Simulation summary

The etch step (*Si)2Si(OH)2 + H2O(g) + NH3(g) → (*Si)Si(OH)3 + *SiH + NH3(g) (H2O breaking the Si-Si back bond, with NH3 as the proton's relay; once the site has reacted with 1 H2O) on Si(111), with one H on each top Si atom (1.15 nm² cell) was studied in transition-state theory on RPBE//r2SCAN+rVV10 (remark: r2SCAN+rVV10 missed its lab check on barriers; a higher saddle may lie on the way), where its log10 k (k in s⁻¹) at 25 °C, starting from the adsorbed state equals -12.2, its log10 k (k in s⁻¹) at 250 °C, starting from the adsorbed state equals -1.9 and its log10 k (k in s⁻¹) at 600 °C, starting from the adsorbed state equals 3.6.
The reaction O-SiH2(NEt2)* → O-SiH3* + EtN=CHMe (β-hydride elimination; following O-H* + SiH2(NEt2)2 → O-SiH2(NEt2)* + HNEt2; the grafted Si is bonded to one O of the surface) on amorphous SiO2 with 4.1 OH per nm² (1.45 nm² cell) was studied in transition-state theory on HSE06-D3(BJ)//r2SCAN+rVV10 (remark: not checked against measurements; one patch of a glass that a learned potential made), where its log₁₀ of the first-order rate constant for barrier crossing at 100 °C, in s⁻¹ equals -23.1, its log₁₀ of the first-order rate constant for barrier crossing at 200 °C, in s⁻¹ equals -15.5, its log₁₀ of the first-order rate constant for barrier crossing at 300 °C, in s⁻¹ equals -10.6 and its log₁₀ of the first-order rate constant for barrier crossing at 400 °C, in s⁻¹ equals -7.1.
Within transition-state theory on HSE06-D3(BJ)//r2SCAN+rVV10, the reaction H* + H* → H2(g) (recombinative desorption) at the two atoms of one dimer (Ge-H and Ge-H) on Cl-terminated Si(001)-(2×1) except at the reaction site (in-plane supercell area 2.36 nm²) (remark: r2SCAN+rVV10 missed its lab check on barriers) is found to have a log₁₀ of the first-order rate constant for barrier crossing at 400 °C, in s⁻¹ of -2.9, a log₁₀ of the first-order rate constant for barrier crossing at 600 °C, in s⁻¹ of 0.9, a log₁₀ of the first-order rate constant for barrier crossing at 800 °C, in s⁻¹ of 3.3 and a log₁₀ of the first-order rate constant for barrier crossing at 1000 °C, in s⁻¹ of 4.9.